Calculated properties

Task: estimate the DFT-PBEsol result for ScCu2NiB (P4/mmm) (on the lattice of ScIr2NiB).
Answer: mean density of states in a window of roughly ±0.2 eV centred on E_F 0.558 states/eV per atom and highest spin moment of any atom 0.000 μ_B